Calculated properties

Calculations on ordered Ge0.625Si0.375 (P3m1, #156) (at 6 GPa) with PBE yield a lowest optical phonon at the zone centre (negative if imaginary) of 46.67 cm⁻¹.

Calculations on HgCr4O7 (C2/c) with r2SCAN yield a net moment of 1.00 μB per atom.

Calculations on Mo2WTaS8 (Pmm2, #25) (+0.8% uniaxial strain along [001]) with PBE+D3(BJ) yield a density of states within about 0.4 eV of the Fermi level of 0.227 states/eV per atom, an energy relative to the unstrained cell of 0.695 meV/atom and a uniaxial stress, positive in tension of 1.702 GPa.

Calculations on ScGaAl2N4 (Cm) (at 5 GPa) with PBE yield a calculated smallest direct gap of 3.345 eV.

With PET-OMat-S (machine-learned potential), we obtain for LaBa2SbO6 (R-3, #148) (+2% biaxial strain in the (0001) plane, other dimensions held) (remark: without LO-TO splitting) a top optical phonon of 637 cm⁻¹.

Calculations on ordered NaI0.75Cl0.25 (Pm-3m, #221) with PBE (remark: without LO-TO splitting) yield a top optical phonon of 140 cm⁻¹.

With AM05, we obtain for Ni2AuSn (Fm-3m) (remark: doubtful: it includes the strain energy of another functional's geometry) an energy of formation of -0.12 eV per atom.

Calculations on Sr6CN2S (P4/mmm, #123) with PBE yield an energy of formation of -0.31 eV per atom.